Calculated properties

crystal; case; method; remark; result
low-density amorphous structure of InGaZnO4 at 5.53 grams per cubic centimetre; "Ga atom (bonded to 5 O; to 4 O without the defect; 2.46 Å from the defect) at interstitial H (charge -1; as a hydroxyl; nearest metals Zn at 2.4 Å, Ga at 2.4 Å, Ga at 2.5 Å, Ga at 2.6 Å and In at 2.7 Å)"; HSE06 on r2SCAN geometries; "such values missed their lab check; a learned potential made the glass; metals trap two of the electrons, and in HSE06 such forms are almost never as stable as charge +1; includes a lasting rearrangement of the glass"; NQCC C_Q for Ga-71 15.5 MHz
non-crystalline Ga2O3; "Ga atom (bonded to 5 O; 2.49 Å from the defect) at interstitial H (charge -1; as H on metal; nearest metals Ga at 1.6 Å, Ga at 1.7 Å, Ga at 2.5 Å, Ga at 2.6 Å and Ga at 3.2 Å)"; LAK on r2SCAN geometries; "such values missed their lab check; a learned potential made the glass; usually not the lowest form at this charge"; NQCC C_Q for Ga-71 -11.2 MHz
amorphous mixed oxide of indium, gallium and zinc in the atomic proportions 1:2:1; "Ga atom (bonded to 5 O; 3.79 Å from the defect) at an O vacancy (charge 0; the missing O was bonded to 3 Ga; nearest metals Ga at 1.6 Å, Ga at 1.6 Å, Ga at 2.4 Å, Ga at 3.2 Å and Zn at 3.4 Å)"; LAK on r2SCAN geometries; "such values missed their lab check; a learned potential made the glass"; NQCC C_Q for Ga-71 10.1 MHz
amorphous mixed oxide of indium, gallium and zinc in the atomic proportions 3:1:2; "Ga atom (bonded to 4 O; 3.77 Å from the defect) at an O vacancy holding one H (charge +1; as H on metal; the missing O was bonded to 3 In; nearest metals In at 2.1 Å, In at 2.2 Å, In at 2.6 Å, Zn at 3.3 Å and Zn at 3.5 Å)"; HSE06 on r2SCAN geometries; "such values missed their lab check; a learned potential made the glass"; NQCC C_Q for Ga-71 25.3 MHz
amorphous In-Ga oxide (In:Ga = 1:5); "Ga atom (bonded to 5 O; 3.72 Å from the defect) at an O vacancy holding one H (charge -1; as H on metal; the missing O was bonded to 3 Ga; nearest metals Ga at 2.1 Å, Ga at 2.2 Å, Ga at 2.3 Å, Ga at 3.1 Å and Ga at 3.7 Å)"; LAK on r2SCAN geometries; "such values missed their lab check; a learned potential made the glass; metals trap two of the electrons, and in HSE06 such forms are almost never as stable as charge +1; includes a lasting rearrangement of the glass"; NQCC C_Q for Ga-71 -18.5 MHz
amorphous mixed oxide of indium, gallium and zinc in the atomic proportions 2:3:1; "Ga atom (neighbours O at 1.84, 2.00, 2.03 and 2.10 Å; H at 1.61 Å; nearest metal In at 3.08 Å; 1.61 Å from the defect) at an O vacancy holding one H (charge +1; as H on metal; the missing O was bonded to 1 In and 2 Ga; nearest metals Ga at 1.8 Å, In at 2.2 Å, Ga at 2.9 Å, Ga at 3.4 Å and Ga at 3.6 Å)"; LAK on r2SCAN geometries; "such values missed their lab check; a learned potential made the glass; includes a lasting rearrangement of the glass"; "NQCC C_Q for Ga-71 -27.9 MHz; quadrupolar asymmetry 0.39"
amorphous oxide of Ga and Zn in the atomic ratio 2:1; "Ga atom (bonded to 4 O; 2.77 Å from the defect) at an O vacancy holding one H (charge +1; as H on metal; the missing O was bonded to 2 Ga and 1 Zn; nearest metals Ga at 1.8 Å, Zn at 2.2 Å, Ga at 2.8 Å, Ga at 3.1 Å and Ga at 3.3 Å)"; LAK on r2SCAN geometries; "such values missed their lab check; a learned potential made the glass"; NQCC C_Q for Ga-71 27.1 MHz
amorphous mixed oxide of indium, gallium and zinc in the atomic proportions 4:1:1; "Ga atom (bonded to 4 O; 2.69 Å from the defect) at an O vacancy holding one H (charge +1; as H on metal; the missing O was bonded to 1 In and 2 Ga; nearest metals Ga at 1.8 Å, In at 2.3 Å, Ga at 2.7 Å, In at 3.6 Å and In at 3.6 Å)"; DFT-r2SCAN; "such values missed their lab check; a learned potential made the glass"; "NQCC C_Q for Ga-71 30.0 MHz; quadrupolar asymmetry 0.73"
amorphous mixed oxide of indium, gallium and zinc in the atomic proportions 1:1:2; "Ga atom (bonded to 4 O; 3.45 Å from the defect) at an O vacancy holding two H (charge +2; as one H on metal and a hydroxyl; the missing O was bonded to 2 In and 2 Zn; nearest metals Zn at 1.8 Å, In at 2.1 Å, In at 2.4 Å, Zn at 3.0 Å and Ga at 3.4 Å)"; LAK on r2SCAN geometries; "such values missed their lab check; a learned potential made the glass"; NQCC C_Q for Ga-71 15.6 MHz
amorphous mixed oxide of indium, gallium and zinc in the atomic proportions 5:1:3; Ga atom (bonded to 4 O at 1.82 to 1.89 Å), melt-quench model no. 3, without defects; r2SCAN with semicore states; "such values missed their lab check; a learned potential made the glass"; NQCC C_Q for Ga-71 14.9 MHz
amorphous mixed oxide of indium, gallium and zinc in the atomic proportions 2:1:3; "Ga atom (bonded to 4 O; to 5 O without the defect; 2.29 Å from the defect) at an O vacancy holding one H (charge +1; as H on metal; the missing O was bonded to 2 In, 1 Ga and 1 Zn; nearest metals In at 2.1 Å, In at 2.3 Å, Ga at 2.3 Å, Zn at 3.0 Å and Zn at 3.4 Å)"; DFT-r2SCAN; "such values missed their lab check; a learned potential made the glass"; "NQCC C_Q for Ga-71 24.5 MHz; quadrupolar asymmetry 0.32"
amorphous Ga-Zn oxide (Ga:Zn = 1:1); Ga atom (bonded to 4 O at 1.84 to 1.98 Å), defect-free, quenched sample 2; HSE06 on r2SCAN geometries; "such values missed their lab check; a learned potential made the glass"; NQCC C_Q for Ga-71 25.4 MHz
amorphous mixed oxide of indium, gallium and zinc in the atomic proportions 2:1:1; "Ga atom (bonded to 4 O; 2.95 Å from the defect) at interstitial H (charge -1; as H on metal; nearest metals In at 1.8 Å, Zn at 2.0 Å, In at 2.8 Å, In at 2.9 Å and Ga at 2.9 Å)"; HSE06 on r2SCAN geometries; "such values missed their lab check; a learned potential made the glass; usually not the lowest form at this charge"; NQCC C_Q for Ga-71 23.5 MHz
amorphous mixed oxide of indium, gallium and zinc in the atomic proportions 1:1:4; Ga atom (bonded to 4 O at 1.82 to 1.87 Å) (the 3rd highest in coupling of 3 such), melt-quench model no. 2, without defects; r2SCAN with semicore states; "such values missed their lab check; a learned potential made the glass"; NQCC C_Q for Ga-71 10.9 MHz